First-principles data

| Crystal | Case | Functional | Remark | Quadrupole coupling C_Q of ¹⁷O [MHz] |
|---|---|---|---|---|
| am-InGaZnO₄ | O atom (bonded to 2 In, 1 Ga and 1 Zn; 3.08 Å from the defect) at interstitial H (charge +1; as a hydroxyl; nearest metals In at 2.4 Å, Zn at 2.5 Å, Zn at 2.6 Å, In at 2.6 Å and Ga at 2.7 Å) | HSE06 on r2SCAN geometries | such values missed their lab check; a learned potential made the glass | 3.60 |